Computed values

Crystal & Space group & Case & Method & Remark & Result \\
\hline
indium gallium zinc oxide (InGaZnO4) & #10 & native Ga interstitial (Ga_i), Ga and Zn ordered in rows, charge +2, spin 1/2, about Cs symmetry, nucleus: Zn with 5 O at 1.93 to 2.14 Å, 4.81 Å from the atom with the most spin, mean of 2 alike & PBEsol on HSE06 geometries & this charge is never the stable one; the sign means little, as η is near 1 & quadrupole coupling eQVzz/h of ⁶⁷Zn 17.7 MHz \\
zinc oxide (ZnO) & - & Ru dopant on a Zn site (RuZn), charge +1, spin 5/2, about C3v symmetry, nucleus: Zn with 4 O at 1.95 to 2.01 Å, 3.3 Å from the atom with the most spin, mean of 6 alike & PBEsol on HSE06 geometries & - & quadrupole coupling eQVzz/h of ⁶⁷Zn 10.7 MHz; net spin on the atom (in its Voronoi cell) 0.016 electrons \\
Si & - & substitutional Zn (ZnSi), charge 0, spin 1, about C3v symmetry, nucleus: Zn with 4 Si at 2.34 to 2.45 Å, part of the defect and with the most spin & PBEsol on HSE06 geometries & the ground state is unsure; sensitive to the k-mesh; rough, as it's sensitive to the k-mesh & quadrupole coupling eQVzz/h of ⁶⁷Zn -23.3 MHz \\